Q: What does r2SCAN+rVV10 on rescaled PBEsol geometries give for the step along [1-210] (that of faces tilted towards (10-10)) on the (10-11) surface of Ru in P63/mmc (unreconstructed, terrace ending in a close pair of planes, one layer high, from the vicinal (20-21) surface with terraces 8.5 Å wide, lowest-energy edge termination in PBEsol, whose least coordinated atom is Ru with 8 neighbours) (remark: this method missed its lab check; depends on the convention for the terraces' area, here their perpendicular projection)?
A: The formation energy per step-edge period is 307 meV and the step line energy is 113.7 meV/Å.

Q: What does DFT-r2SCAN give for the silicon self-interstitial in silicon (Si) (charge 0, Cs but nearly C2v symmetry, atom: the defect's Si, with 6 Si as neighbours) (remark: the structure may be metastable in r2SCAN)?
A: The largest wavenumber from the one-atom partial Hessian (rest of the lattice frozen) is 375 1/cm, the ν̃_E (intermediate-stiffness axis, all other atoms fixed) is 273 1/cm, the Einstein-oscillator wavenumber ν̃_E for one atom vibrating along its axis of smallest force constant in an otherwise rigid lattice is 219 1/cm and the highest single-atom vibrational wavenumber in a 64-site cell with one k-point and all other atoms frozen is 382 1/cm.

Q: What does ωB97M-V/SMD//B3LYP-D4 give for the aqueous cleavage of the Si-O bond of Si(OSiH3)F2-OSiH3 (a cluster model of SiO2) by HF2⁻ (3 further explicit waters, etchant at 1 mol/L, an alternative to the lowest path found, associative path) (remark: this method missed its lab check)?
A: The ΔG‡ at 25 °C (maximum rise in G from the reactants or any prior minimum) is 24.2 kJ mol⁻¹.

Task: estimate the r2SCAN+rVV10//rev-vdW-DF2 result for Ti(CH3CH(CH3)O)4(NH) adsorbed on N/Ti-terminated TiN(100) (remark: the same calculation in rev-vdW-DF2 missed its lab check).
Answer: formation energy referenced to solid Ti and gas-phase CH₄, H₂O, NH₃ and H₂ 0.31 eV

Task: estimate the DFT-r2SCAN result for a defect pair of fluorine replacing oxygen and antisite oxygen on the nitrogen sublattice in sinoite (disilicon dinitride oxide) (q = -2).
Answer: QTAIM charge of a single Si atom 1.2 Å away from the defect centre 2.70 e, QTAIM charge of a single Si atom 1.9 Å away from the defect centre 1.88 e, QTAIM charge of a single Si atom 2.2 Å away from the defect centre 1.83 e, QTAIM charge of a single O atom 2.4 Å away from the defect centre -1.61 e, QTAIM charge of a single N atom 2.5 Å away from the defect centre -2.26 e and N Bader charge averaged over 2 atoms located 2.7 Å from the center of the defect -2.30 e

Q: What does DFT-r2SCAN give for polar orthorhombic (Pca21) ZrO2 with Sr on 9.38% of the cation sites and compensating vacancies on 4.69% of the O sites (stress-free, one quasi-random Zr29Sr3O61 cell, single domain, axis 1 the long one and 3 along the polarization as counted from fluorite) (remark: not checked against measurements)?
A: The piezoelectric strain coefficient d33 is -3.0 pm/V, the piezoelectric strain coefficient d31 is 1.2 pm/V, the piezoelectric strain coefficient d32 is -3.3 pm/V, the piezoelectric strain coefficient d15 is 3.6 pm/V, the piezoelectric strain coefficient d24 is 11.2 pm/V and the d33,f with in-plane substrate clamping, along c is -3.68 pm/V.

Task: estimate the r2SCAN+rVV10//rev-vdW-DF2 result for the reaction Rh(acac)3* → Rh(CH3C(O)CHC(CH2)O)(acac)2* + H* on Rh(111) precovered with 1.3 acac per nm² (1.57 nm² cell, acac: acetylacetonate) (remark: the same calculation in rev-vdW-DF2 missed its lab check on clean surfaces' barriers; the slab's lower magnetic state isn't used).
Answer: activation energy from the adsorbed reactant 0.32 eV and ΔE_TS relative to the clean surface (gas-phase reference for both) 0.68 eV

Task: estimate the HSE06 + Boltzmann transport with a constant relaxation time result for YB6 in Pm-3m (r2SCAN structure) (remark: the same calculation in r2SCAN missed its lab check on Hall coefficients for a constant mean free path).
Answer: ordinary Hall coefficient R_0 in the weak-field limit at 295 K (negative for electron-like carriers) -3.68 ×10⁻¹⁰ m³/C